Calculated properties

1. Si0.5Ge0.5(100)-(2×1), with one Cl on each dimer atom, surface Cl atom (bonded to Si of the adsorbate; 2.3 Å above the adsorbate-free surface's top heavy atom) beside reacted SiH3(NiPr2) (split into C6H16ClNSi (with Cl from the slab, with no bond to the surface) and H (on Ge)), coverage 0.82 per nm²: r²SCAN ΔSCF on r²SCAN+rVV10 geometries (remark: its lab check passed, but had no case like this; one random arrangement of the alloy; other products may be lower) core-level Cl 2p3/2 binding energy (from the vacuum level of the adsorbate-free surface, calibrated to one measured line) 204.47 eV
2. α-cristobalite SiO2(101) with 4.9 single silanols per nm², Cl atom (in C2H3Cl2HfO2; bonded to Hf; one of 2 alike) of the adsorbed product of the step O-HfCl3* + AcOH → O-HfCl2(OAc)* + HCl (earlier: HfCl4 binds at O-H and loses Cl as HCl), coverage 0.61 per nm²: PBEsol ΔSCF on r²SCAN+rVV10 geometries (remark: its lab check passed, but had no case like this; the product may have lower forms) core-level Cl 2p3/2 binding energy (from the vacuum level of the adsorbate-free surface, calibrated to one measured line) 204.77 eV
3. hydroxylated (001) surface of monoclinic HfO$_2$ with 7.6 bridging OH groups per nm², Cl atom (bonded to Hf; one of 2 alike) of intact adsorbed HfCl4, adsorbate coverage of 0.95 per nm²: PBEsol ΔSCF on r²SCAN+rVV10 geometries (remark: its lab check passed, but had no case like this; partly dissociated, with a bond stretched by over 18%) core-level Cl 2p3/2 binding energy (from the vacuum level of the adsorbate-free surface, calibrated to one measured line) 203.04 eV